First-principles data

* W₃Al₈ (C2/m), (10-1) surface plane: r2SCAN surface energy 2.04 J/m^2
* In₆Si₂O₇ (P-3), (10-10) surface plane: r2SCAN ionization energy 4.44 eV